Simulation summary

Task: estimate the r2SCAN, against HSE06's band edges result for Mg on the Tm site in Tm2BaO4 [Cmcm] (remark: 4f levels left out).
Answer: donor ionisation energy (E_C − E_D) 3.95 eV

Task: estimate the a hydrogen-like model (on r2SCAN's band mass) result for interstitial Cu in In4GeSe4 [Pa-3] (remark: a hydrogen-like estimate).
Answer: donor ionisation energy (E_C − E_D) 0.01 eV and deepest defect level measured from the nearest band edge 0.01 eV

Task: estimate the r2SCAN, against HSE06's band edges result for interstitial Co in cubic BaZrO3 [Pm-3m].
Answer: donor ionisation energy (E_C − E_D) 0.90 eV, acceptor charge transition level referenced to the VBM 4.53 eV and deepest defect level measured from the nearest band edge 1.79 eV

Q: What does r2SCAN, against HSE06's band edges give for interstitial Rh in GeSi7 [P-43m]?
A: The donor ionisation energy (E_C − E_D) is 0.70 eV, the acceptor charge transition level referenced to the VBM is 0.53 eV and the deepest defect level measured from the nearest band edge is 0.43 eV.

Task: estimate the a hydrogen-like model (on r2SCAN's band mass) result for Al at an interstitial site in lutetium gallium garnet [Ia-3d] (remark: a hydrogen-like estimate).
Answer: donor ionisation energy (E_C − E_D) 0.03 eV

Task: estimate the a hydrogen-like model (on r2SCAN+rVV10's band mass) result for Li at an interstitial site in In2AgAsS2 [I-4m2] (remark: a hydrogen-like estimate).
Answer: donor ionisation energy (E_C − E_D) 0.01 eV and deepest defect level measured from the nearest band edge 0.01 eV

Q: What does a hydrogen-like model (on r2SCAN+rVV10's band mass) give for interstitial Al in In3GaSb4 [P-43m] (remark: a hydrogen-like estimate)?
A: The donor ionisation energy (E_C − E_D) is 0.00 eV.

Task: estimate the r2SCAN, against HSE06's band edges result for Cl at an interstitial site in GeSiO4 [P3_121].
Answer: donor ionisation energy (E_C − E_D) 3.73 eV, deepest defect level measured from the nearest band edge 2.84 eV and acceptor charge transition level referenced to the VBM 2.84 eV

Task: estimate the r2SCAN+rVV10, against HSE06's band edges result for Br at an interstitial site in α-tetraarsenic tetrasulfide.
Answer: donor ionisation energy (E_C − E_D) 1.29 eV, acceptor charge transition level referenced to the VBM 0.96 eV and deepest defect level measured from the nearest band edge 0.96 eV

Task: estimate the r2SCAN, against HSE06's band edges result for Pd on the Ge site in Be2GeSiN4 [I-4].
Answer: donor ionisation energy (E_C − E_D) 3.19 eV, acceptor charge transition level referenced to the VBM 2.25 eV and deepest defect level measured from the nearest band edge 2.25 eV

Task: estimate the a hydrogen-like model (on r2SCAN+rVV10's band mass) result for Cu at an interstitial site in Bi3SbTe6 [R-3m] (remark: a hydrogen-like estimate).
Answer: donor ionisation energy (E_C − E_D) 0.00 eV and deepest defect level measured from the nearest band edge 0.00 eV

Task: estimate the a hydrogen-like model (on r2SCAN's band mass) result for Al at an interstitial site in Hg2CuBSe4 [I-4] (remark: a hydrogen-like estimate).
Answer: donor ionisation energy (E_C − E_D) 0.00 eV and deepest defect level measured from the nearest band edge 0.02 eV